{"formula": "BaBi₄O₆Cl₂", "sg": "I4/mmm", "case": "sulfur incorporated on the chlorine sublattice (SCl), 1-in-4 replacement", "xc": "HSE03", "DOS near EF (about ±0.4 eV) [states/eV per atom]": 0.320}
{"formula": "CaMnRhP₂", "sg": "I4̄m2", "case": "(100) face, 3.9 Å slab", "xc": "DFT-r2SCAN", "maximum spin magnetic moment on a single atom [Bohr magnetons]": 3.729}
{"formula": "LaNi₂Ga", "sg": "P6₃/mmc", "case": "(101̄0) face, 7.2 Å slab", "xc": "DFT-HSE06", "theoretical band gap [eV]": 0.0}
{"formula": "Sc₂Ti₂CBi₂", "case": "(001) slab, slab thickness of about 15 Å, indexed in the ordered cell, Sc atoms nearest the surface replaced with Hf", "xc": "BLYP", "remark": "doubtful", "work function φ [eV]": 2.8}
{"formula": "LiIrPb₂O₆", "sg": "R3", "case": "bismuth incorporated on the lead sublattice (BiPb) (site 2 of 2), 1-in-8 replacement", "xc": "r²SCAN+SOC", "substitutional energy [eV]": -0.2}
{"formula": "Rh₂Co₃", "sg": "R3̄m", "case": "(101̄1) face, 8.9 Å slab", "xc": "SevenNet-0 (machine-learned potential)", "surface energy σ [J/m2]": 2.0}
{"formula": "HgZn3Se4", "sg": "P3m1", "case": "(11-20) surface, 4.1 Å film", "xc": "r²SCAN+SOC", "remark": "doubtful: it includes the strain energy of another functional's geometry", "surface energy σ [J/m2]": 0.2}
{"formula": "YAu₂Ga₂", "sg": "P4/nmm", "case": "(100) face, 4.3 Å slab", "xc": "MS1", "remark": "doubtful: the cells may differ in a second way, such as a distortion that only some of them made, so their differences needn't come from the stated change", "work function φ [eV]": 4.1}
{"formula": "ordered ZrS₁.₇₅Se₀.₂₅", "sg": "Cm", "case": "two-dimensional crystal, 2 monolayers", "xc": "DFT-r2SCAN", "theoretical band gap [eV]": 1.3}
{"formula": "ordered Zr₀.₂₅Ti₀.₇₅V₂", "sg": "P3m1", "case": "tantalum incorporated on the titanium sublattice (Ta_Ti) (next to 1 Ti, 12 V and 3 Zr), 1-in-9 replacement", "xc": "DFT-r2SCAN", "substitutional energy [eV]": -0.7}
{"formula": "Zr₃S₂Se₄", "sg": "C2/m", "xc": "rVV10", "remark": "without LO-TO splitting", "top zone-centre optical mode [cm⁻¹]": 291}
{"formula": "ordered AlAs₀.₅Sb₀.₅", "sg": "R3̄m", "case": "(010) face, 5.7 Å slab", "xc": "DFT-r2SCAN", "surface energy σ [J/m2]": 0.8}
{"formula": "KNaMnH6", "sg": "F-43m", "xc": "LDA (VWN)", "magnetic moment [Bohr magnetons per atom]": 0.3}
{"formula": "V3S4", "sg": "P63/m", "case": "Ti substituting for V, 1 in 12", "xc": "DFT (LDA)", "DOS near EF (about ±0.4 eV) [states/eV per atom]": 0.590}
{"formula": "CsRbBrI", "sg": "P4/mmm", "xc": "SevenNet-0 (machine-learned potential)", "stiffness matrix element C44 [GPa]": 0.66, "Poisson's ratio (Hill)": 0.387}
{"formula": "CoPdSi", "sg": "P4/nmm", "case": "Al substituting for Si, 1 in 8", "xc": "DFT (LDA)", "remark": "doubtful: it includes the strain energy of another functional's geometry", "substitutional energy [eV]": 1.0}
{"formula": "Y8Sn5Bi", "sg": "I-4", "case": "neutral Bi-on-Y antisite (site 1 of 2), 28-atom cell", "xc": "DFT-HSE06", "DOS near EF (about ±0.4 eV) [states/eV per atom]": 0.366}
{"formula": "CaCrF₅", "sg": "C2/c", "xc": "evGW@r²SCAN", "theoretical band gap [eV]": 8.8}
{"formula": "Ba₂CdSb₂", "sg": "Cmc2₁", "case": "neutral barium vacancy (VBa) (7-fold site), relative to the pure elements, supercell of 30 atoms", "xc": "DFT-PBEsol", "ΔEf [eV]": 3.9}
{"formula": "Ti2Te", "sg": "C2/m", "case": "(100) surface, 14.1 Å film", "xc": "DFT-r2SCAN", "work function φ [eV]": 4.0}
{"formula": "Ca₂RuSi₂", "sg": "C2/m", "case": "(001) face, 8.8 Å slab", "xc": "r²SCAN+rVV10", "surface energy σ [J/m2]": 1.1}
{"formula": "paolovite (Pd₂Sn)", "case": "tungsten incorporated on the tin sublattice (WSn), 1-in-8 replacement", "xc": "DFT-HSE06", "DOS near EF (about ±0.4 eV) [states/eV per atom]": 0.360}
{"formula": "Cr₂PdTe₆", "case": "two-dimensional crystal", "xc": "HISS", "theoretical occupied-unoccupied gap [eV]": 0.000, "maximum spin magnetic moment on a single atom [Bohr magnetons]": 3.375}
{"formula": "Ga₂AlBAs₄", "sg": "Cm", "case": "(010) face, 9.6 Å slab", "xc": "DFT-HSE06", "electron affinity [eV]": 4.2}